formula; space group; system; theory; electronic DOS in a window of about ±0.2 eV centered on the Fermi energy [states/eV per atom]
VTi2SiC4; P3m1; -; DFT-HSE06; 0.235
PdNb2Te6; C2/m; -4.5% uniaxial strain parallel to [010]; DFT-r2SCAN; 0.207